HSE06 gives molybdenum on the aluminum site in wurtzite AlN (charge 0, spin 1/2, about Cs symmetry, nucleus: N with 3 Al at 1.87 to 1.89 Å and 1 Mo at 1.98 Å, 1.98 Å from the atom with the most spin, mean of 2 alike) (remark: the ground state is unsure) an a_iso(¹⁴N) of -1.65 MHz, a ¹⁴N anisotropic hyperfine constant b (A∥ = a + 2b) of 2.44 MHz, a site spin magnetisation (Voronoi-cell integration) of 0.054 electrons and a local p-channel spin population (PAW-sphere projection) of 0.019 electrons.